Calculated properties

1. Sb diffusing along the (11-22)[1-100] STGB of hcp Ru: r2SCAN (remark: this method missed its lab check) Em of the Sb–vacancy complex on Ru sites, ∥ [1-100] 2.16 eV, Em of the Sb–vacancy complex on Ru sites, ∥ [11-2-3] 1.80 eV